According to r2SCAN+rVV10, the reaction O-H* + Ru(EtCp)2 → O-Ru(EtCp)* + EtCpH (Ru(EtCp)2 = bis(ethylcyclopentadienyl)ruthenium) at a full inhibitor layer of tris(dimethylamino)(methyl)silane (bound by SiMe(NMe2)3 + H* → SiC5H15N2* + C2H7N; 1.4 per nm²), less one molecule per cell, on amorphous SiO2 surface with an OH density of 4.1 nm⁻² (1.45 nm² cell) (remark: one patch of a glass that a learned potential made; the slab has a lower form) has a Bader charge of the reacting O atom at the transition state of -1.45 e, a Bader charge of the reacting H atom at the transition state of 0.47 e, a Bader charge of the reacting Ru atom at the transition state of 0.74 e and a Bader charge of the reacting C atom at the transition state of -0.20 e.